At the DFT-PBE level, tetragonal NaSr2CBr (space group No. 99) shows a DOS near E_F (about ±0.2 eV) of 0.317 states/eV per atom.
According to DFT-PBE, orthorhombic YTlOSe (space group No. 25) (-0.8% biaxial strain in the (010) plane) has a calculated bandgap energy of 0.46 eV.